Simulation summary

We ran r²SCAN+rVV10 on interstitial C in Pb3SnTe4 (space group P4/mmm) and found that its C binding energy (one added atom) is -3.98 eV, its volume change on inserting one C atom is 13.4 Å^3 and its difference in total cell magnetic moment (with minus without one interstitial C atom) is 0.00 Bohr magnetons. When the (102) surface of NbVCo (space group Amm2) is calculated with r2SCAN meta-GGA, the surface energy σ is 2.82 J m⁻². When BaCo2B2 (space group I4/mmm) is calculated with r2SCAN meta-GGA, the calculated density is 6.16 g/cm^3, the formation energy ΔE_cp relative to the most competing phases is 14 meV atom⁻¹, the cohesive energy per atom is 4.97 eV atom⁻¹ and the Fermi-level density of states is 0.34 per eV per atom. We ran HSE06 hybrid DFT on In₂Te₅(II) and found that its theoretical band gap is 1.36 eV. We ran r2SCAN meta-GGA on the (112) surface of CaPtAl (space group Pnma) and found that its surface energy σ is 1.05 J m⁻². When Ga2MoO6 (space group P42/mnm) (start: r²SCAN) is calculated with G₀W₀@r²SCAN, the smallest direct quasiparticle gap from G0W0 on top of r2SCAN is 2.11 eV and the minimum direct gap minus fundamental gap from G0W0 on top of r2SCAN is 0.00 eV. When orthorhombic PbZrO₃ (space group No. 38) is calculated with HSE06 hybrid DFT, the theoretical minimum direct band gap is 3.99 eV and the theoretical E_g (with SOC) is 3.42 eV. We ran r2SCAN meta-GGA on monoclinic Y₁₅NiGe₁₆O₅₆ (space group No. 8) and found that its average volume per atom is 11.0 Å^3/atom.